Crystal & Case & Theory & Remark & Exit angle of the scattered Ar from the surface normal [degrees] & Angular deflection of the scattered argon from its initial direction [degrees] \\
\hline
rearranged amorphous Si3N4 with F and NH & one impact of a neutral 25 eV Ar atom, incident along the normal, on a line that passes 0.33 Å from H 1.0 Å below the top and 0.78 Å from N 1.8 Å below the top, slab at 0 K & r²SCAN molecular dynamics & not checked against measurements; one trajectory, not a mean; a learned potential made the glass & 4 & 176 \\
bare monoclinic HfO2(-111) slab & one impact of a neutral 15 eV Ar atom, incident along the normal, on a line that passes 0.80 Å from O 1.2 Å below the top and 1.59 Å from Hf 1.2 Å below the top, slab at 0 K & r²SCAN molecular dynamics & not checked against measurements; one trajectory, not a mean & 39 & 141 \\